Calculated properties

Crystal  Space group  System  Functional  Result
monoclinic ZrMo$_2$O$_8$  C2/m, #12  3d core orbital of molybdenum, reference: molybdenum, in space group 229  r²SCAN  core-level binding energy referenced to the VBM 229.65 eV; binding energy shift ΔE$_B$ 1.75 eV; core-level shift excluding final-state screening -0.16 eV; relaxation contribution to the binding energy shift 1.90 eV
hexagonal BaAgAs  P6$_3$/mmc, #194  3d core orbital of barium, reference: barium, in space group 229  r²SCAN  core-level binding energy referenced to the VBM 780.27 eV; binding energy shift ΔE$_B$ -0.23 eV; core-level shift excluding final-state screening -1.06 eV; relaxation contribution to the binding energy shift 0.83 eV
orthorhombic Cu$_2$MgSiS$_4$  Pmn2$_1$, #31  2p3/2 core orbital of magnesium  HSE06  core-level binding energy referenced to the VBM 49.97 eV
SrBi2Ta2O9  I4/mmm  Sr 3d core level, reference: strontium, in space group 225  r²SCAN  core-level binding energy referenced to the VBM 131.24 eV; binding energy shift ΔE$_B$ -2.96 eV; core-level shift excluding final-state screening -4.53 eV; relaxation contribution to the binding energy shift 1.57 eV
tetragonal SrMnSbF  P4/nmm, #129  2p3/2 core orbital of manganese  HSE06  core-level binding energy referenced to the VBM 638.08 eV
tetragonal CuPN$_2$  I$\bar{4}$2d, #122  2p3/2 core orbital of copper  HSE06  core-level binding energy referenced to the VBM 928.95 eV
cubic Ga$_4$Sb$_3$As  P$\bar{4}$3m, #215  2p3/2 core orbital of gallium  HSE06  core-level binding energy referenced to the VBM 1113.93 eV
wolframite-type MgWO4  P2/c  W 4f7/2 core level  HSE06  core-level binding energy referenced to the VBM 32.31 eV
chalcopyrite AgGaS$_2$  -  3d core orbital of silver, reference: silver, in space group 225  r²SCAN  core-level binding energy referenced to the VBM 367.26 eV; binding energy shift ΔE$_B$ -1.04 eV; core-level shift excluding final-state screening -2.02 eV; relaxation contribution to the binding energy shift 0.98 eV
Sn7GeO16  Immm  Sn 3d core level, reference: white tin, in space group 141  r²SCAN  core-level binding energy referenced to the VBM 484.72 eV; binding energy shift ΔE$_B$ -0.18 eV; core-level shift excluding final-state screening -2.02 eV; relaxation contribution to the binding energy shift 1.84 eV
tetragonal Zn$_2$TeSe  P$\bar{4}$m2, #115  3d core orbital of tellurium, reference: NiTe2, in space group 164  r²SCAN  core-level binding energy referenced to the VBM 572.18 eV; binding energy shift ΔE$_B$ -0.44 eV; core-level shift excluding final-state screening -1.54 eV; relaxation contribution to the binding energy shift 1.10 eV
hexagonal Ba$_4$Ta$_2$O$_9$  P6$_3$/m, #176  1s core orbital of oxygen  HSE06  core-level binding energy referenced to the VBM 526.26 eV